Simulation summary

Formula; Space group; System; Functional; Remark; Effective mass of electrons [m_0]
Al1 Cl3; C2/m; 2D sheet, layer number N = 1; PBE+D3(BJ); -; 1.42
ordered SnSe₁.₇₅S₀.₂₅; P3m1; -; r²SCAN+D3(BJ); -; 0.60
ordered Mg₀.₇₅Zn₀.₂₅GeO₃; C2; -; LDA; -; 0.33
Al1 B2 N3; I4̄m2; -; r²SCAN+rVV10; doubtful; 0.42
Br5 Cl1 Cs1 Pd1 Rb1; Imm2; -; r2SCAN; doubtful; 0.59
Al1 N5 Sc3 Y1; Cm; -; revTPSS; -; 0.25
Cl6 Cs1 In1 Li1 Rb1; F4̄3m; -; revPBE; -; 0.50
La3YO4I4; I4mm; -; PBE+D3(BJ); -; 0.88
In2Ga3As5; Cm; -; r2SCAN; -; 0.03
In1 S1; C2/m; 2D sheet, layer number N = 1; LDA; -; 0.36
Al2 Lu1 O9 Y3; P31m; -; r2SCAN; -; 0.43
α-PtO₂; P3̄m1; 2D sheet, layer count 4; r²SCAN+D3(BJ); -; 0.91
ordered Mg₀.₅Cd₀.₅Al₀.₅In₁.₅S₄; R3m; -; PBE; -; 0.15
HfZr2Si3O12; P2; -; PBEsol; doubtful; 0.62
H2 Mg1 Mo1 O5; P1̄; -; PBEsol; -; 3.19
ScInAlN3; P21/m; -; PBEsol; doubtful; 0.59